With DFT (LDA), we obtain for aluminium orthophosphate (I-4) an electron band mass of 0.60 m0. With DFT (r2SCAN), we obtain for Y2TaNbO8 (C2) an electron band mass of 3.10 m0.